Computed values

Task: estimate the r²SCAN ΔSCF on r²SCAN+rVV10 geometries result for a surface O atom (bonded to Si, and to Mo of the adsorbate; 0.1 Å above the adsorbate-free surface's top heavy atom) beside reacted MoOCl4 (split into Cl3MoO (on O) and Cl (on Si)) on amorphous SiO₂ surface at a coverage of 4.1 F atoms per nm² (coverage 0.69 per nm²) (remark: its lab check passed, but had no case like this; one small patch, and a learned potential made the glass; the surface is metastable, as it has a lower form; other products may be lower).
Answer: E_B(O 1s) (adsorbate-free surface E_vac = 0, calibrated to one experimental line) 538.02 eV, O 1s relative binding energy (substrate line set to zero) -0.78 eV, O 1s core-level shift excluding final-state screening, relative to the same line of the substrate 0.29 eV and final-state component of the O 1s CLS (referenced to the substrate line) -1.07 eV

Task: estimate the harmonic transition-state theory on rev-vdW-DF2 result for cyclo[CCHCHCHCH]* ⟶ CHCHCHCHC* on TiN(100) with mixed N/Ti termination (remark: this method missed its lab check on barriers).
Answer: log10 of the forward rate constant in s⁻¹ at 200 °C -6.6, log10 of the forward rate constant in s⁻¹ at 300 °C -3.2, log10 of the forward rate constant in s⁻¹ at 400 °C -0.9 and log10(k_−1/s⁻¹), reverse step, T = 300 °C 10.0

Task: estimate the a collision-limit estimate on r²SCAN-D4//PBE0-D3(BJ) result for the gas-phase reaction YCp2(OiPr) → YCp2 + OiPr (remark: not checked against measurements).
Answer: common logarithm of an upper bound on the high-pressure-limit rate constant in s⁻¹ at 200 °C -32.3, common logarithm of an upper bound on the high-pressure-limit rate constant in s⁻¹ at 300 °C -23.3 and common logarithm of an upper bound on the high-pressure-limit rate constant in s⁻¹ at 400 °C -16.9

Task: estimate the RPBE result for NiAs-type PtPb (remark: not checked against measurements).
Answer: square of the intraband plasma energy along the a axis 44.2 eV² and c-axis Drude plasma energy squared 26.8 eV²

Task: estimate the rev-vdW-DF2 result for Ru(C₂H₅)(CO)* → Ru(CO)* + C₂H₅* on Ru(101̄5) (remark: this method puts whole depositions too far uphill).
Answer: energy change of the surface reaction, each species adsorbed on its own -0.13 eV

Task: estimate the ωB97M-V//ωB97X-D3(BJ) result for gaseous TaMeCl2 (name: dichloro(methyl)tantalum) (remark: not checked against measurements; a ground state's spin is unsure).
Answer: VIE 7.50 eV, adiabatic ionisation energy 7.15 eV, vertical electron affinity 0.99 eV, adiabatic EA 1.14 eV and first VDE of the corresponding monoanion 1.34 eV

Q: What does HSE06 on r²SCAN+rVV10 geometries give for a free-standing (011) film of 8 cation layers cut from non-polar orthorhombic (Pbcn) HfO2 (indexed on a 4.9 × 5.7 × 5.2 Å cell, bare) (remark: not checked against measurements; the k-mesh can miss a band edge)?
A: The E_vac − E_VBM averaged over both surfaces is 8.21 eV, the EA (average of both surfaces) is 2.41 eV and the computed band gap (counting any surface states) is 5.80 eV.

Q: What does rev-vdW-DF2//r²SCAN+rVV10 give for the reaction C2H5* → H* + C2H4(g) (β-hydride elimination; the group's β H atom goes to a surface Ge atom that is two bonds from its site) at the two atoms of one dimer (Ge-C2H5 and Ge-H) on clean Ge(001)-(2×1) apart from the reaction site (2.56 nm² cell) (remark: not checked against measurements)?
A: The activation energy E_a is 1.69 eV, the reverse barrier from the adsorbed products is 0.44 eV and the overall activation energy, largest rise from any state to a later one, with desorption included is 1.76 eV.